DFT results

crystal  symmetry  functional  result  measured
RbCoO6Cl  P312, #149  MACE-MPA-0 (machine-learned potential)  lowest optical phonon at the zone centre (negative if imaginary) 68.92 cm⁻¹  -
Mg3Cu2Pb2P4  P-3m1, #164  PET-OMat-S (machine-learned potential)  lowest optical phonon at the zone centre (negative if imaginary) 31.23 cm⁻¹  -
Y3Pt2Ag3  P-62m, #189  SevenNet-0 (machine-learned potential)  lowest optical phonon at the zone centre (negative if imaginary) 51.23 cm⁻¹  -
smithsonite (ZnCO3)  -  GGA-PBEsol  lowest optical phonon at the zone centre (negative if imaginary) 150.5 cm⁻¹; mean electronic relative permittivity 3.486; long-wavelength refractive index (mean over directions) 1.867; birefringence (extraordinary less ordinary index) -0.255  refractive index = 1.7, size of the birefringence = 0.23 (smithsonite, at 589 nm)